{"compound": "decomposition of chemisorbed or physisorbed RuCl2(CO)2 to surface-bound RuCl(CO)2 and Cl on Al/Ru-terminated RuAl(110)", "method": "optB88-vdW//rev-vdW-DF2", "remark": "this method puts whole depositions too far uphill", "reaction energy (each species adsorbed separately) [eV]": -0.08}
{"compound": "the reaction CH3CH2CH* → CH3CH2C* + H* on Al/Cu-terminated θ-CuAl2(101)", "method": "r2SCAN+rVV10//rev-vdW-DF2", "remark": "not checked against measurements", "reaction energy (each species adsorbed separately) [eV]": 0.33}
{"compound": "reaction Ti(CH3CH(CH3)O)2* + H* → Ti(CH3CH(CH3)O)* + CH3CH(CH3)OH* on Si/Ti-terminated C54-TiSi2(131) (axes a < b < c)", "method": "rev-vdW-DF2", "remark": "this method puts whole depositions too far uphill", "reaction energy (each species adsorbed separately) [eV]": 1.72}
{"compound": "CH2CH* → CH2C* + H* on the Al-terminated Ni2Al3(10-11) surface", "method": "r2SCAN+rVV10//rev-vdW-DF2", "remark": "not checked against measurements", "reaction energy (each species adsorbed separately) [eV]": -0.28}